DFT results

crystal & symmetry & theory & result \\
\hline
orthorhombic ordered Hg$_{0.25}$Zn$_{0.75}$Se & No. 25 & r2SCAN+rVV10 & total magnetic moment per atom 0.00 μB per atom \\
triclinic BiPSeS$_{3}$ & No. 2 & HSE06 hybrid DFT & calculated direct band gap 2.48 eV \\